r²SCAN with HSE06 band edges run on ordered Hf0.5Zr0.5O2 (P-1, #2), Al_i center, chemically ordered alloy (remark: a lower state may be missing; a charge may not be stable; the host's gap may be too narrow) finished: ε(0/+1) − Ev = 4.88 eV, Ec − ε(0/+1) = 0.49 eV
rev-vdW-DF2 run on SiH4 on Cl-precovered (7.2 Cl/nm²) Ru/Si-terminated CsCl-type RuSi(110), slab area 0.97 × 10⁻¹⁴ cm² per cell (remark: the surface itself rearranges; the layer rearranges into a higher form than its reference, and a lower one may exist) finished: q_Bader(ads) = 0.17 e, Δφ on adsorption = -0.16 eV, highest harmonic vibrational frequency of the adsorbate = 2227 cm⁻¹